| Crystal | Symmetry | Functional | ε_∞ (r2SCAN) |
|---|---|---|---|
| KSmGeSe4 | P2_1 | r2SCAN, on the structure from r2SCAN | 5.25 |